Computed values

the reaction H2O2* → 2 OH* on Rh(111) precovered with 2.5 Me-amd per nm², 1.57 nm² cell, Me-amd: N,N'-dimethylacetamidinate by rev-vdW-DF2 (remark: this method missed its lab check on clean surfaces' barriers; the clean surface's value is doubtful; the clean surface's cell may differ in width) => coverage-induced shift of the transition-state energy from its clean-surface value, both relative to the gas phase -0.20 eV
non-crystalline In-Zn oxide of metal composition In:Zn = 1:3, O atom (neighbours Zn at 1.91 Å (which has 4 O), Zn at 1.93 Å (4 O), In at 2.08 Å (4 O); 2.58 Å from the defect) at an O vacancy holding two H (charge 0; as two H on metals; the missing O was bonded to 3 In and 1 Zn; nearest metals In at 1.7 Å, Zn at 2.3 Å, In at 2.4 Å, In at 2.7 Å and In at 3.6 Å) by r²SCAN (remark: not checked against measurements; a learned potential made the glass; with the core hole its sign may differ) => initial-state oxygen 1s core-electron binding energy minus its mean value in the film without defects -0.97 eV, initial-state O 1s core-level shift (CLS) from the same atom's binding energy in the pristine structure -0.69 eV
one adsorbed V atom on an Ag(111) substrate by transition-state theory on PBEsol with r2SCAN+rVV10's prefactor (remark: the same calculation in r2SCAN+rVV10 missed its lab check on barriers; only a scale, as the barrier is under 3 kT) => per-path rate constant for hopping in the lowest-barrier direction at 25 °C 4.2e+11 s⁻¹, per-path rate constant for hopping in the lowest-barrier direction at 100 °C 5.6e+11 s⁻¹, per-path rate constant for hopping in the lowest-barrier direction at 250 °C 7.7e+11 s⁻¹, per-path rate constant for hopping in the lowest-barrier direction at 400 °C 9.2e+11 s⁻¹
H interstitial in low-density amorphous InGaZnO4 (5.53 g/cm³), 168-atom supercell, sample 6 by HISS + transition-state theory with r2SCAN prefactors (remark: a learned potential made the glass; the activation energy is too high, to judge by measurements) => log10 of the defect diffusion coefficient in cm²/s at 100 °C, with the Fermi level at the CBM and trapping at charge -1 -20.0
gaseous Mo(PhEt)(CO), name: carbonyl(ethylbenzene)molybdenum by G0W0@ωB97X-D3(BJ)//ωB97X-D3(BJ) (remark: not checked against measurements) => binding energy of occupied level 19 counted down from the HOMO, degenerate levels counted once 19.0 eV, binding energy of occupied level 20 counted down from the HOMO, degenerate levels counted once 19.7 eV, binding energy of occupied level 21 counted down from the HOMO, degenerate levels counted once 20.6 eV, binding energy of occupied level 22 counted down from the HOMO, degenerate levels counted once 23.3 eV, binding energy of occupied level 23 counted down from the HOMO, degenerate levels counted once 24.7 eV, binding energy of occupied level 24 counted down from the HOMO, degenerate levels counted once 26.4 eV
HfZrO4 (Pc), Co-for-Hf substitution, polar o-phase, layer-ordered Hf/Zr (alternating (001) planes), q = +1, S = 1 state, quasi-C1 symmetry by PBEsol on HSE06 geometries (remark: a lower, rearranged state exists; the ground state is unsure; another electronic state than HSE06's) => net spin magnetization summed over all Co sites 1.00 electrons, net spin magnetization summed over all Hf sites -0.01 electrons, net spin magnetization summed over all O sites 1.00 electrons, net spin magnetization summed over all Zr sites 0.00 electrons
monoclinic ZrO2 (P21/c), Ru-for-Zr substitution, charge -3, spin 1/2, about C1 symmetry, nucleus: O with 1 Ru at 2.06 Å and 3 Zr at 2.10 to 2.22 Å, 2.06 Å from the atom with the most spin by HSE (remark: this charge is never the stable one) => integrated p spin density inside the atomic PAW sphere 0.022 electrons
Fd-3m diamond doped to a level of 5.5×10²¹/cm³ by replacing 3.12% of its C with Sn, periodically repeated neutral dopants, lattice constants fixed at the undoped r2SCAN values, no SOC by HSE06 on r2SCAN geometries (remark: not checked against measurements) => ratio of doped to pristine conduction band velocity where E_F would lie with one electron per dopant, corrected for the array's zone folding 0.92, conduction-band spectral weight after unfolding, at the energy one electron per impurity atom would reach 79 %, fraction of conduction-band weight on tin at the level one electron per dopant would fill to 9.0 %, pre-doping CB weight on the replaced atom at E_F for 1 e⁻ per dopant 3.1 %
CH3C(CH2)NC(CH2)NCH(CH2)CH2* → CH2CH(CH2)NC(CH2)NC(CH2)CH2* + H* on the Ni/Si-terminated NiSi(010) surface (lattice parameters b < a < c) by rev-vdW-DF2 (remark: this method missed its lab check) => E_a from the adsorbed reactant 0.68 eV
zero-bias MIM junction of FE ZrO2(111) (Pca2_1) with Ru(0001) on both sides, 6 cation planes thick, hcp Ru strained to fit the film, abrupt single-domain model, polarization counted from cubic fluorite, with 1 O removed for each outermost cation at its top interface, polarized away from the top interface by RPBE on r2SCAN+rVV10 geometries (remark: not checked against measurements; includes any change in the interface's reconstruction) => energy relative to the stoichiometric interface (O2 reference at 0 K, uncorrected) 3.33 eV per O removed
subsurface interstitial O under the Al/Ru-terminated RuAl(110) surface, 1.3 O atoms/nm², most stable site 2.15 to 4.3 Å deep by RPBE on rescaled rev-vdW-DF2 geometries (remark: the same calculation in rev-vdW-DF2 missed its lab check on pure metals) => absorption energy (O referenced to gas-phase H2O − H2, negative = exothermic) 1.97 eV, energy difference ΔE with respect to O at the surface adsorption site 2.37 eV
Si0.5Ge0.5(100)-p(2×2) buckled dimers + 9.8 O/nm² (adsorbed on the bare surface), simulation cell with a 1.23 nm² cross-section parallel to the surface by r2SCAN+rVV10 (remark: a rebuilt layer, which a real surface needn't reach; one random arrangement of the alloy; this method missed its lab check on level shifts) => surface-modification-induced change in vacuum level relative to the electrostatic potential at the slab center -0.61 eV
reaction SiH3CH3* → CH3* + SiH3* on Ni-terminated δ-Ni2Si(100) (axes b < a < c) precovered with 13.4 Si per nm², 1.05 nm² of surface per periodic cell by RPBE//rev-vdW-DF2 (remark: the surface itself rearranges; the reactant is unbound in this method, so this means little) => E_a from the adsorbed reactant 1.69 eV
cluster of 6 Zn atoms on Ir(111), not reacted with the substrate by r2SCAN+rVV10 (remark: this method missed its lab check) => E(heaped or upright) − E(flat-lying) 0.91 eV
α-cristobalite SiO2(101) with 4.9 single silanols per nm², etch step (*CH2)SiF(CH3)2 + HF(g) + H2O(g) → *CH3 + H2O(g) + SiF2(CH3)2(g) (HF breaking the last Si-C back bond, with H2O as the proton's relay), 1.63 nm² cell by r2SCAN+rVV10 (remark: not checked against measurements) => co-adsorption energy of the two reactant molecules (negative if bound) -1.35 eV, overall reaction energy (isolated reactants to isolated products) -1.11 eV, reaction energy from separated reactants to separated products at the most favorable site found -1.17 eV, reaction energy ΔE_r (free reactants to adsorbed products, desorption excluded) -2.21 eV, energy required to desorb both gaseous products 1.11 eV
the aqueous cleavage of the Si-N bond of SiF3-N(SiH3)2 (a cluster model of silicon nitride) by HF, 1 further explicit water, etchant at 1 mol/L, associative path by ωB97M-V/SMD//B3LYP-D4 (remark: this method missed its lab check; no saddle was found, so a constrained structure stands in for it) => electronic energy change from the isolated reactants to the fourth TS (cleavage of the silicon–nitrogen bond) -52.5 kJ/mol